{"formula": "the reaction RuF5* → RuF4* + F* on Ru(0001) precovered with 4.9 C2H5 per nm²", "case": "1.02 nm² cell", "xc": "rev-vdW-DF2", "remark": "this method missed its lab check on clean surfaces' barriers; the layer rearranges into a higher form than its reference, and a lower one may exist; the layer has a lower arrangement that the search missed; the search may have missed a lower arrangement of the layer; further bonds break past the saddle", "E_a from the adsorbed reactant [eV]": 0.25}
{"formula": "the reaction CH3NC(CH3)NCH* → CH3CNCH* + CH3N* on Co/Si-terminated CoSi2(110)", "xc": "rev-vdW-DF2", "remark": "this method missed its lab check", "E_a from the adsorbed reactant [eV]": 0.86}
{"formula": "SiHSi* dissociation to SiH* + Si* at the (100) surface of rhodium", "xc": "RPBE//rev-vdW-DF2", "remark": "an adsorbate has partly split", "E_a from the adsorbed reactant [eV]": 1.06}
{"formula": "the reaction CH2* → CH* + H* on Al/Ru-terminated RuAl(110)", "xc": "optB88-vdW//rev-vdW-DF2", "remark": "the same calculation in rev-vdW-DF2 missed its lab check", "E_a from the adsorbed reactant [eV]": 0.26}